We ran HSE06 on r²SCAN geometries on an O atom (bonded to 2 In and 1 Ga; 3.16 Å from the defect) at an O vacancy (charge 0; the missing O was bonded to 1 In, 1 Ga and 1 Zn; nearest metals Ga at 1.5 Å, In at 1.9 Å, Zn at 2.2 Å, Ga at 3.3 Å and Ga at 3.4 Å) in a-InGaZnO4 (low density, 4.75 g/cc) (remark: such values missed their lab check; a learned potential made the glass; the sign means little, as η is near 1) and found that its nuclear quadrupole coupling constant C_Q of ¹⁷O is 3.03 MHz.
When an O atom (bonded to 2 In and 1 Ga; 2.95 Å from the defect) at an O vacancy holding two H (charge +2; as one H on metal and a hydroxyl; the missing O was bonded to 4 In; nearest metals In at 2.0 Å, In at 2.3 Å, In at 2.4 Å, In at 2.7 Å and In at 3.6 Å) in amorphous In-Ga-Zn oxide (In:Ga:Zn = 2:1:1) is calculated with r2SCAN meta-GGA (remark: such values missed their lab check; a learned potential made the glass), the nuclear quadrupole coupling constant C_Q of ¹⁷O is 5.85 MHz and the η (EFG) is 0.54.
When an O atom (bonded to 2 In and 2 Zn at 2.06 to 2.14 Å) in a-InGaZnO (In:Ga:Zn = 1:2:1) (quenched structure 3, no defects) is calculated with r²SCAN with semicore states (remark: such values missed their lab check; a learned potential made the glass), the nuclear quadrupole coupling constant C_Q of ¹⁷O is 1.83 MHz.
When an O atom (bonded to 4 In; 3.71 Å from the defect) at an O vacancy holding one H (charge +1; as H on metal; the missing O was bonded to 2 In and 2 Zn; nearest metals Zn at 1.8 Å, Zn at 1.9 Å, In at 2.0 Å, In at 2.6 Å and In at 3.7 Å) in a-InGaZnO (In:Ga:Zn = 4:2:3) is calculated with HSE06 on r²SCAN geometries (remark: such values missed their lab check; a learned potential made the glass), the nuclear quadrupole coupling constant C_Q of ¹⁷O is 3.29 MHz.
When an O atom (bonded to 1 In, 1 Ga and 1 Zn at 1.89 to 2.12 Å) (the lower in coupling of 2 such) in amorphous In-Ga-Zn oxide (In:Ga:Zn = 2:2:1) (defect-free, quenched sample 6) is calculated with r²SCAN with semicore states (remark: such values missed their lab check; a learned potential made the glass), the nuclear quadrupole coupling constant C_Q of ¹⁷O is 5.57 MHz.
We ran LAK on r²SCAN geometries on an O atom (bonded to 2 In and 2 Zn; 3.41 Å from the defect) at an O vacancy holding two H (charge +2; as one H on metal and a hydroxyl; the missing O was bonded to 2 In and 2 Zn; nearest metals Zn at 1.8 Å, Zn at 2.3 Å, In at 2.5 Å, In at 2.6 Å and Zn at 2.8 Å) in amorphous In-Zn oxide (In:Zn = 1:3) (remark: such values missed their lab check; a learned potential made the glass) and found that its nuclear quadrupole coupling constant C_Q of ¹⁷O is 1.90 MHz.
We ran LAK on r²SCAN geometries on an O atom (bonded to 1 In, 1 Ga and 1 Zn; 3.58 Å from the defect) at an O vacancy holding two H (charge +2; as one H on metal and a hydroxyl; the missing O was bonded to 2 In and 1 Ga; nearest metals Ga at 1.9 Å, In at 2.1 Å, In at 2.2 Å, Ga at 3.2 Å and Ga at 3.2 Å) in amorphous In-Ga-Zn oxide (In:Ga:Zn = 1:3:2) (remark: such values missed their lab check; a learned potential made the glass) and found that its nuclear quadrupole coupling constant C_Q of ¹⁷O is -5.19 MHz.